Calculated properties

Task: estimate the r²SCAN result for a neutral O-site vacancy in GaO (space group P41212) (O-rich conditions).
Answer: E_f 4.64 eV

Q: What does r²SCAN give for the (101) surface of YZr2N3 (space group I4/mmm) (ending in half a plane of N over Zr, N and Y)?
A: The scalar surface stress ½ Tr f (positive if tensile) is -0.6 N/m.

Task: estimate the r2SCAN with HSE06 band edges result for a Zn-site vacancy in double perovskite Ba2ZnMoO6 (growth conditions giving the lowest defect formation energy).
Answer: formation energy with the Fermi level at midgap 1.59 eV

Q: What does r2SCAN with HSE06 band edges give for P-site Se in RuSi4P4 (space group P1) (under growth conditions most conducive to the defect, on the 1a site at (0.34, 0.23, 0.76))?
A: The formation energy with the Fermi level at midgap is 0.84 eV.